{"compound": "orthorhombic Co2 La1 Ni2 Zn1", "space_group": "#40", "method": "optB88-vdW", "remark": "doubtful: it includes the strain energy of another functional's geometry", "alloy formation enthalpy from the P-6m2 parent compounds LaNi4Zn and LaCo4Zn [meV per atom]": 23.02}